Simulation summary

[HSE06 on r2SCAN geometries] amorphous InGaZnO4 of low density (5.53 g/cm³), Zn atom (bonded to 4 O; 3.67 Å from the defect) at an O vacancy holding one H (charge -1; as H on metal; the missing O was bonded to 3 In and 1 Zn; nearest metals In at 1.7 Å, Zn at 2.0 Å, In at 2.5 Å, In at 2.7 Å and In at 2.8 Å) (remark: such values missed their lab check; a learned potential made the glass; it may ionize in a larger cell; metals trap two of the electrons, and in HSE06 such forms are almost never as stable as charge +1): quadrupole coupling C_Q of ⁶⁷Zn = 24.1 MHz